crystal	system	theory	remark	result
bare NiAl (110) substrate	surface Ni atom (bonded to 6 Al and 3 Ni, and to S of the adsorbate; 0.1 Å below the adsorbate-free surface's top heavy atom) beside intact adsorbed thiophene, coverage 1.08 per nm²	PBEsol ΔSCF on r²SCAN+rVV10 geometries	its lab check passed, but had no case like this	core-level Ni 2p3/2 binding energy (from the Fermi level, calibrated to one measured line) 852.85 eV; core-level Ni 2p3/2 binding-energy shift (relative to the substrate's own line) -0.03 eV
pristine Ni(111)	surface Ni atom (bonded to 12 Ni; 2.0 Å below the surface's top heavy atom; one of 16 alike)	r²SCAN ΔSCF on r²SCAN+rVV10 geometries	its calibration, in a metal, may not carry over; about the mean of a spin-split line	core-level Ni 2p3/2 binding energy (from the Fermi level, calibrated to one measured line) 852.06 eV
bare NiSi(010), in the setting Pnma, whose b is the shortest axis	surface Ni atom (bonded to 5 Si, and to Ga of the adsorbate; 0.1 Å below the adsorbate-free surface's top heavy atom) beside reacted GaEt3 (split into C2H5Ga (on Ni) and 2 × C2H5 (on Si)), coverage 0.89 per nm²	RPBE ΔSCF on r²SCAN+rVV10 geometries	its lab check passed, but had no case like this; the thin slab distorts; the surface is metastable, as it has a lower form; its calibration, in a metal, may not carry over; other products may be lower	core-level Ni 2p3/2 binding energy (from the Fermi level, calibrated to one measured line) 853.22 eV
bare RuAl (110) substrate	Ni atom (bonded to 4 C, and to Al and 2 Ru of the surface) of intact adsorbed NiCp2, coverage 1.00 per nm²	RPBE ΔSCF on r²SCAN+rVV10 geometries	its lab check passed, but had no case like this; partly dissociated, with a bond stretched by over 18%; its calibration, in a metal, may not carry over; less sure for a transition metal in a compound	core-level Ni 2p3/2 binding energy (from the Fermi level, calibrated to one measured line) 852.42 eV